| crystal | symmetry | method | mean distance from the Sb site to its 4 nearest neighbours [Å] |
|---|---|---|---|
| AlIn5SbAs5 | Pm, No. 6 | r²SCAN | 2.731 |